Simulation summary

We ran DFT (PBEsol) on Br$_6$Rb$_2$S [Fm$\bar{3}$m, cubic] (remark: without LO-TO splitting) and found that its maximum zone-center phonon frequency (no LO-TO splitting) is 312 cm-1.